{"formula": "Pt₃PdNi₄(110)", "sg": "P4mm", "case": "5.7 Å film", "xc": "GGA-PBEsol", "theoretical band gap Eg [eV]": 0.0}
{"formula": "Ba₂Cu₂CoO₂S₂", "sg": "I4/mmm", "case": "neutral Co monovacancy, 36-atom cell, from the pure elements", "xc": "r²SCAN", "defect formation enthalpy ΔHf [eV]": -0.4}